{"compound": "PdCs2PoO6", "space_group": "P-3m1", "method": "HSE06", "calculated band-gap energy [eV]": 3.36}